At the r²SCAN+rVV10 level, a shorted capacitor of wurtzite Al0.67Sc0.33N (0001) on Pt(111) and under Pd(111) (8 cation planes thick, ordered alloy with zigzag chains of the rarer cation, fcc Pt and fcc Pd strained to fit the film, abrupt single-domain model, polarized toward the top interface, planes counted from the interface that the polarization points away from) (remark: not checked against measurements) shows a polar cation–anion offset (out of plane, cation plane no. 1) of 0.43 Å, a polar cation–anion offset (out of plane, cation plane no. 2) of 0.51 Å, a polar cation–anion offset (out of plane, cation plane no. 3) of 0.50 Å, a polar cation–anion offset (out of plane, cation plane no. 4) of 0.50 Å, a polar cation–anion offset (out of plane, cation plane no. 5) of 0.50 Å and a polar cation–anion offset (out of plane, cation plane no. 6) of 0.50 Å.
According to r²SCAN+rVV10, a short-circuited Ru(0001)/ZrO2(111)/Ru(0001) capacitor with a polar Pca2_1 film (8 cation planes thick, hcp Ru strained to fit the film, abrupt single-domain model, polarization counted from cubic fluorite, planes counted from the interface that the polarization points away from) (remark: not checked against measurements) has a polar cation–anion offset (out of plane, cation plane no. 1) of 0.16 Å, a polar cation–anion offset (out of plane, cation plane no. 2) of 0.19 Å, a polar cation–anion offset (out of plane, cation plane no. 3) of 0.18 Å, a polar cation–anion offset (out of plane, cation plane no. 4) of 0.18 Å, a polar cation–anion offset (out of plane, cation plane no. 5) of 0.18 Å and a polar cation–anion offset (out of plane, cation plane no. 6) of 0.18 Å.
At the r²SCAN+rVV10 level, a wurtzite-phase Al0.86Sc0.14N (0001) layer between two grounded N-terminated MoN (0001) contacts (8 cation planes thick, ordered alloy with zigzag chains of the rarer cation, NiAs-type MoN strained to fit the film, abrupt single-domain model, planes counted from the interface that the polarization points away from) (remark: not checked against measurements; an electrode reconstructed) shows a polar cation–anion offset (out of plane, cation plane no. 1) of 0.46 Å, a polar cation–anion offset (out of plane, cation plane no. 2) of 0.57 Å, a polar cation–anion offset (out of plane, cation plane no. 3) of 0.57 Å, a polar cation–anion offset (out of plane, cation plane no. 4) of 0.57 Å, a polar cation–anion offset (out of plane, cation plane no. 5) of 0.57 Å and a polar cation–anion offset (out of plane, cation plane no. 6) of 0.57 Å.
At the r²SCAN+rVV10 level, a short-circuited Ni(111)/wurtzite Al0.67Sc0.33N(0001)/Ni(111) capacitor (8 cation planes thick, ordered alloy with zigzag chains of the rarer cation, fcc Ni strained to fit the film, abrupt single-domain model, planes counted from the interface that the polarization points away from) (remark: not checked against measurements) shows a polar cation–anion offset (out of plane, cation plane no. 1) of 0.50 Å, a polar cation–anion offset (out of plane, cation plane no. 2) of 0.50 Å, a polar cation–anion offset (out of plane, cation plane no. 3) of 0.50 Å, a polar cation–anion offset (out of plane, cation plane no. 4) of 0.51 Å, a polar cation–anion offset (out of plane, cation plane no. 5) of 0.51 Å and a polar cation–anion offset (out of plane, cation plane no. 6) of 0.51 Å.